Computed values

According to r2SCAN with semicore states, a Zn atom (bonded to 4 O at 1.92 to 2.06 Å) in In-Zn-O in the amorphous phase (In:Zn at. ratio 1:3) (defect-free, quenched sample 1) (remark: such values missed their lab check; a learned potential made the glass) has a nuclear quadrupole coupling constant C_Q of ⁶⁷Zn of 15.5 MHz.

According to LAK on r2SCAN geometries, a Zn atom (neighbours O at 1.89, 1.97 and 2.07 Å; H at 1.62 Å; nearest metal Zn at 2.62 Å; 1.62 Å from the defect) at an O vacancy holding two H (charge 0; as two H on metals; the missing O was bonded to 2 In, 1 Ga and 1 Zn; nearest metals In at 2.1 Å, In at 2.1 Å, Ga at 2.3 Å, Zn at 2.8 Å and Ga at 3.3 Å) in amorphous oxide with a metal composition of In:Ga:Zn = 3:1:2 (remark: such values missed their lab check; a learned potential made the glass; includes a lasting rearrangement of the glass) has a nuclear quadrupole coupling constant C_Q of ⁶⁷Zn of 36.1 MHz and a quadrupole asymmetry parameter η of 0.24.

At the r2SCAN with semicore states level, a Zn atom (bonded to 4 O at 1.92 to 2.00 Å) in amorphous InGaZnO4 (a-InGaZnO4) (defect-free, quenched sample 1) (remark: such values missed their lab check; a learned potential made the glass) shows a nuclear quadrupole coupling constant C_Q of ⁶⁷Zn of 32.1 MHz.

According to LAK on r2SCAN geometries, a Zn atom (bonded to 3 O; to 4 O without the defect; 1.90 Å from the defect) at an O vacancy (charge 0; the missing O was bonded to 2 In and 2 Zn; nearest metals In at 1.5 Å, Zn at 1.9 Å, In at 2.6 Å, Zn at 3.0 Å and Zn at 3.0 Å) in In-Zn-O in the amorphous phase (In:Zn at. ratio 1:2) (remark: such values missed their lab check; a learned potential made the glass) has a nuclear quadrupole coupling constant C_Q of ⁶⁷Zn of -21.3 MHz.

At the r2SCAN with semicore states level, a Zn atom (bonded to 4 O at 1.93 to 1.97 Å) in amorphous In-Ga-Zn oxide (In:Ga:Zn = 2:1:2) (defect-free, quenched sample 3) (remark: such values missed their lab check; a learned potential made the glass) shows a nuclear quadrupole coupling constant C_Q of ⁶⁷Zn of 17.9 MHz.

At the HSE06 on r2SCAN geometries level, a Zn atom (bonded to 4 O at 1.91 to 2.02 Å) in amorphous oxide with a metal composition of In:Ga:Zn = 1:1:2 (defect-free, quenched sample 1) (remark: such values missed their lab check; a learned potential made the glass; the sign means little, as η is near 1) shows a nuclear quadrupole coupling constant C_Q of ⁶⁷Zn of -23.6 MHz.

At the r2SCAN with semicore states level, a Zn atom (bonded to 3 O at 1.86 to 1.90 Å) in amorphous oxide with a metal composition of In:Ga:Zn = 1:3:6 (defect-free, quenched sample 4) (remark: such values missed their lab check; a learned potential made the glass) shows a nuclear quadrupole coupling constant C_Q of ⁶⁷Zn of 59.2 MHz.

At the LAK on r2SCAN geometries level, a Zn atom (bonded to 4 O at 1.91 to 2.12 Å) in Ga-Zn-O in the amorphous phase (Ga:Zn at. ratio 1:5) (defect-free, quenched sample 2) (remark: such values missed their lab check; a learned potential made the glass) shows a nuclear quadrupole coupling constant C_Q of ⁶⁷Zn of -23.6 MHz.

At the LAK on r2SCAN geometries level, a Zn atom (bonded to 4 O; 3.68 Å from the defect) at an O vacancy (charge 0; the missing O was bonded to 1 In and 4 Zn; nearest metals Zn at 1.7 Å, Zn at 1.7 Å, In at 2.3 Å, Zn at 2.3 Å and Zn at 2.4 Å) in In-Zn-O in the amorphous phase (In:Zn at. ratio 1:5) (remark: such values missed their lab check; a learned potential made the glass; it may ionize in a larger cell) shows a nuclear quadrupole coupling constant C_Q of ⁶⁷Zn of -19.8 MHz.

According to LAK on r2SCAN geometries, a Zn atom (bonded to 4 O; 3.88 Å from the defect) at an O vacancy (charge +2; the missing O was bonded to 3 In and 1 Ga; nearest metals In at 2.3 Å, In at 2.3 Å, Ga at 2.5 Å, In at 2.6 Å and In at 3.4 Å) in amorphous In-Ga-Zn oxide (In:Ga:Zn = 5:1:3) (remark: such values missed their lab check; a learned potential made the glass; the sign means little, as η is near 1) has a nuclear quadrupole coupling constant C_Q of ⁶⁷Zn of -12.3 MHz.

At the r2SCAN level, a Zn atom (bonded to 5 O; 3.75 Å from the defect) at an O vacancy holding one H (charge +1; as H on metal; the missing O was bonded to 2 In and 1 Zn; nearest metals In at 1.9 Å, In at 2.2 Å, Zn at 3.0 Å, Ga at 3.2 Å and In at 3.7 Å) in amorphous oxide with a metal composition of In:Ga:Zn = 3:1:1 (remark: such values missed their lab check; a learned potential made the glass; includes a lasting rearrangement of the glass) shows a nuclear quadrupole coupling constant C_Q of ⁶⁷Zn of -26.9 MHz and a quadrupole asymmetry parameter η of 0.50.

According to r2SCAN, a Zn atom (bonded to 4 O and 1 H; to 4 O without the defect; 2.24 Å from the defect) at interstitial H (charge -1; as H on metal; nearest metals In at 1.8 Å, In at 2.1 Å, Zn at 2.2 Å, Zn at 2.8 Å and Ga at 3.0 Å) in amorphous oxide with a metal composition of In:Ga:Zn = 4:1:1 (remark: such values missed their lab check; a learned potential made the glass; the structure isn't a minimum in HSE06; usually not the lowest form at this charge; the sign means little, as η is near 1) has a nuclear quadrupole coupling constant C_Q of ⁶⁷Zn of -25.7 MHz and a quadrupole asymmetry parameter η of 0.96.

At the HSE06 on r2SCAN geometries level, a Zn atom (bonded to 4 O at 1.95 to 2.04 Å) (the higher in coupling of 2 such) in amorphous oxide with a metal composition of In:Ga:Zn = 5:1:6 (defect-free, quenched sample 4) (remark: such values missed their lab check; a learned potential made the glass) shows a nuclear quadrupole coupling constant C_Q of ⁶⁷Zn of 18.9 MHz.

According to LAK on r2SCAN geometries, a Zn atom (bonded to 4 O; 3.38 Å from the defect) at an O vacancy (charge 0; the missing O was bonded to 1 Ga and 2 Zn; nearest metals Ga at 1.5 Å, Zn at 1.7 Å, Zn at 1.7 Å, Zn at 3.4 Å and Zn at 3.4 Å) in amorphous oxide with a metal composition of In:Ga:Zn = 1:1:4 (remark: such values missed their lab check; a learned potential made the glass; the sign means little, as η is near 1) has a nuclear quadrupole coupling constant C_Q of ⁶⁷Zn of 16.2 MHz.

At the r2SCAN level, a Zn atom (bonded to 4 O; 3.79 Å from the defect) at an O vacancy (charge 0; the missing O was bonded to 2 In, 1 Ga and 1 Zn; nearest metals In at 1.7 Å, Zn at 1.9 Å, In at 2.5 Å, Ga at 2.6 Å and Zn at 3.5 Å) in amorphous oxide with a metal composition of In:Ga:Zn = 4:2:3 (remark: such values missed their lab check; a learned potential made the glass; it may ionize in a larger cell) shows a nuclear quadrupole coupling constant C_Q of ⁶⁷Zn of 26.6 MHz and a quadrupole asymmetry parameter η of 0.27.

According to r2SCAN, a Zn atom (bonded to 4 O at 1.92 to 2.09 Å) in In-Zn-O in the amorphous phase (In:Zn at. ratio 1:1) (defect-free, quenched sample 4) (remark: such values missed their lab check; a learned potential made the glass) has a nuclear quadrupole coupling constant C_Q of ⁶⁷Zn of -23.1 MHz and a quadrupole asymmetry parameter η of 0.53.

According to LAK on r2SCAN geometries, a Zn atom (bonded to 4 O; 3.23 Å from the defect) at interstitial H (charge -1; as H on metal; nearest metals Zn at 1.7 Å, Ga at 1.7 Å, Zn at 3.1 Å, Ga at 3.2 Å and Zn at 3.2 Å) in amorphous Ga-Zn oxide (Ga:Zn = 5:1) (remark: such values missed their lab check; a learned potential made the glass; usually not the lowest form at this charge; includes a lasting rearrangement of the glass) has a nuclear quadrupole coupling constant C_Q of ⁶⁷Zn of -13.1 MHz.

At the HSE06 on r2SCAN geometries level, a Zn atom (bonded to 4 O at 1.95 to 2.08 Å) in Ga-Zn-O in the amorphous phase (Ga:Zn at. ratio 2:1) (defect-free, quenched sample 1) (remark: such values missed their lab check; a learned potential made the glass) shows a nuclear quadrupole coupling constant C_Q of ⁶⁷Zn of -11.2 MHz.

According to LAK on r2SCAN geometries, a Zn atom (bonded to 4 O; 2.62 Å from the defect) at an O vacancy (charge +2; the missing O was bonded to 1 Ga and 2 Zn; nearest metals Zn at 2.4 Å, Zn at 2.6 Å, Ga at 2.8 Å, Ga at 3.4 Å and Ga at 3.4 Å) in amorphous oxide with a metal composition of In:Ga:Zn = 1:3:2 (remark: such values missed their lab check; a learned potential made the glass) has a nuclear quadrupole coupling constant C_Q of ⁶⁷Zn of -32.2 MHz.